{"compound": "ZrNbC2", "space_group": "R-3m", "method": "linear response in PBEsol", "electron-phonon coupling parameter λ_el-ph": 0.54}